Task: estimate the r2SCAN meta-GGA result for La3InGe2 (Immm).
Answer: permittivity at 633 nm (ε1) 4.0 and permittivity at 633 nm (ε2) 17